Simulation summary

crystal, functional, remark, reaction enthalpy for bond cleavage at 298 K [kJ/mol]
gas-phase reaction PH2(vinyl) → PH2 + vinyl, CCSD(T)//PBE0-D3(BJ), not checked against measurements, 334.5